Simulation summary

crystal & case & theory & remark & result \\
\hline
O-site N dopant in amorphous InGaZnO (In/Ga/Zn = 1/1/2) & average over 4 sites with 2 Ga and 1 Zn in the first shell of the replaced oxygen & HSE06 hybrid DFT & a learned potential made the glass; not checked against measurements, and a related check on crystals missed; a single hole may be bound too weakly & effective U of the defect 0.18 eV \\
H_i near the Si3N4/GaN interface, both polar faces of GaN & 5.4 Å into the GaN from interface 2, the N face, (000-1), of GaN against Si3N4, bonded to 1 Ga + 1 N at charge +1, bonded to 3 Ga at charge -1 & HSE06 hybrid DFT & one site in one model; the H stays a proton, with its electrons on the stack's own atoms; this method missed its lab check & effective correlation energy U for defect charge q = 0 -1.41 eV \\
N_O in amorphous In-Ga oxide (In:Ga = 3:1) & where the host O had one 2.01 Å bond to Ga and three bonds to In of 2.07, 2.08 and 2.28 Å & HSE06 hybrid DFT & a learned potential made the glass; not checked against measurements, and a related check on crystals missed; a single hole may be bound too weakly; one site in one model & effective U of the defect -0.63 eV \\
N on O's site in amorphous In-Ga-Zn oxide (In:Ga:Zn = 2:2:1) & at an O site originally bonded to Ga at 1.84 Å, Zn at 2.02 Å, In at 2.09 Å & DD-PBE0 & a learned potential made the glass; not checked against measurements, and a related check on crystals missed; a single hole may be bound too weakly; one site in one model & effective U of the defect 0.66 eV \\
O-site N dopant in amorphous InGaZnO (In/Ga/Zn = 1/4/1) & 3-fold O site, pre-defect bonds to Ga of 1.83/1.92/2.15 Å & DD-PBE0 & a learned potential made the glass; not checked against measurements, and a related check on crystals missed; a single hole may be bound too weakly; one site in one model; includes a lasting rearrangement of the glass & effective U of the defect -0.38 eV \\
H interstitial at the interface of coherently strained Si0.75Ge0.25 on Si(001) & 4.1 Å on the Si side of interface 1, coordinated by 2 Si at charge +1 and by 1 Si at charge -1 & HISS & one site in one model; its depth differs with its charge; the same calculation in HSE06 missed its lab check & effective correlation energy U for defect charge q = 0 -0.25 eV \\
N_O in amorphous Ga-Zn oxide (Ga:Zn = 1:5) & at an O position whose bonds measured 1.88 and 1.90 Å to Zn and 1.98 Å to Ga before the defect was introduced & HSE06 (relaxed in HSE06) & a learned potential made the glass; not checked against measurements, and a related check on crystals missed; one site in one model; includes a lasting rearrangement of the glass & effective U of the defect -0.30 eV \\
N_O in a-InGaZnO4 & threefold O site in the pristine host, with Ga at 1.84 Å, Zn at 1.96 Å and In at 2.19 Å & HSE06 (relaxed in HSE06) & a learned potential made the glass; not checked against measurements, and a related check on crystals missed; one site in one model; includes a lasting rearrangement of the glass & effective U of the defect 0.81 eV \\